DFT results

face-centered cubic Pt(100)/tetragonal Mo2B(001) stack | r2SCAN+rVV10 | work of interfacial separation 6.46 J/m^2 | shortest nearest-neighbor distance across the interface 2.63 angstrom | contact potential 0.874 eV
tetragonal SrHCl(001)/rhombohedral Ba2NF(10-14) stack | r2SCAN+rVV10 | work of interfacial separation 0.387 J/m^2 | shortest nearest-neighbor distance across the interface 3.19 angstrom | interfacial dipole shift 0.161 eV
cubic TiN(100)/tetragonal TaAs(001) stack | r2SCAN+rVV10 | shortest nearest-neighbor distance across the interface 2.21 angstrom | contact potential -1.48 eV
hexagonal C(0001)/scheelite-type CaZnF4(101) stack | r2SCAN+rVV10 | shortest nearest-neighbor distance across the interface 2.73 angstrom | interfacial dipole shift -0.246 eV